Task: estimate the harmonic transition-state theory on optB88-vdW//rev-vdW-DF2 result for MoF* → Mo* + F* on Mo(111) (remark: the same calculation in rev-vdW-DF2 missed its lab check on barriers).
Answer: log₁₀ of the forward rate constant kf (s⁻¹) at 200 °C 8.1, log₁₀ of the forward rate constant kf (s⁻¹) at 300 °C 8.9, log₁₀ of the forward rate constant kf (s⁻¹) at 400 °C 9.5 and 300 °C reverse rate constant per site at unit coverages, log10(k/s⁻¹) 10.8

Q: What does harmonic transition-state theory on rev-vdW-DF2 give for CH3CHCH2(ads) → CH2CHCH2(ads) + H(ads) on Ir(211) at an O precoverage of 3.7 nm⁻² (in-plane cell area 1.09 nm²) (remark: this method missed its lab check on clean surfaces' barriers; the barrier may be too high, as the path starts above the reactants' lowest state)?
A: The log₁₀ of the forward rate constant kf (s⁻¹) at 200 °C is 8.0, the log₁₀ of the forward rate constant kf (s⁻¹) at 300 °C is 8.7, the log₁₀ of the forward rate constant kf (s⁻¹) at 400 °C is 9.3 and the 300 °C reverse rate constant per site at unit coverages, log10(k/s⁻¹) is 6.0.

Q: What does harmonic transition-state theory on RPBE//rev-vdW-DF2 give for the reaction Ru(C2H5)Cp(CO)2* → Ru(CH3CH)Cp(CO)2* + H* on Ru(10-11)?
A: The log₁₀ of the forward rate constant kf (s⁻¹) at 200 °C is 9.4, the log₁₀ of the forward rate constant kf (s⁻¹) at 300 °C is 10.1, the log₁₀ of the forward rate constant kf (s⁻¹) at 400 °C is 10.6, the 300 °C reverse rate constant per site at unit coverages, log10(k/s⁻¹) is -2.6 and the log10 of the reactive sticking coefficient at 300 °C is -3.7.

Task: estimate the harmonic transition-state theory on RPBE//rev-vdW-DF2 result for the reaction Ir(Cp)* → Ir(cyclo[CCHCHCHCH])* + H* on Al/Ir-terminated IrAl(110).
Answer: log₁₀ of the forward rate constant kf (s⁻¹) at 200 °C -1.2, log₁₀ of the forward rate constant kf (s⁻¹) at 300 °C 1.1, log₁₀ of the forward rate constant kf (s⁻¹) at 400 °C 2.7 and 300 °C reverse rate constant per site at unit coverages, log10(k/s⁻¹) 4.6